Simulation summary

BLYP+U run on K2V2Br5Cl in Amm2, on the lattice of Rb2V2Br5Cl finished: largest spin moment on one atom = 2.710 μB